compound; space group; case; method; remark; result
chalcopyrite BeSiAs2; I-42d; -; r²SCAN; -; "ordinary refractive index 3.099; refractive index n_c (E ∥ c) 3.115"
skutterudite iridium triantimonide; -; positive charge carriers (holes); r²SCAN + spin-orbit coupling; The undoped crystal's own electrons and holes change the coefficient by 10 μV/K or more up to 10¹⁸ per cm³ at 600 K and up to 10¹⁸ at 900 K, and the second set's often at heavier doping and lower temperature too. Those values hang on the gap, and on giving electrons and holes the same relaxation time. HSE06 gives these bands a gap of 0.70 eV; "thermopower at 300 K for a doping level of 1e+18 cm⁻³ 168 μV/K; thermopower at 300 K for a doping level of 1e+19 cm⁻³ 60 μV/K; thermopower at 300 K for a doping level of 1e+20 cm⁻³ 23 μV/K"
cadmium beryllium sulfide (Cd3BeS4); P-43m; -; r²SCAN; -; "average Cd vibrational frequency ω_av 101 cm⁻¹; average Be vibrational frequency ω_av 426 cm⁻¹; average S vibrational frequency ω_av 257 cm⁻¹"
platinum germanide (Pt3Ge); I4/mcm; -; HSE06 + spin-orbit coupling; -; "intrinsic Seebeck coefficient at 300 K with DOS scattering -56 μV/K; intrinsic Seebeck coefficient at 600 K with DOS scattering -49 μV/K; intrinsic Seebeck coefficient at 900 K with DOS scattering -43 μV/K"